DFT results

- elementary step SiHCl$_3$* → SiHCl$_2$* + Cl* on the Si-terminated (10-12) surface of NbSi$_2$ at a preadsorbed Si coverage of 13.7 nm⁻², slab cell with a surface area of 1.53 nm²: harmonic transition-state theory on optB88-vdW//rev-vdW-DF2 (remark: the same calculation in rev-vdW-DF2 missed its lab check on clean surfaces' barriers; the surface itself rearranges; the layer has a lower arrangement that the search missed) log10 of the reverse rate coefficient in s⁻¹ per surface site at 300 °C, for unit coverages of the reacting species -4.8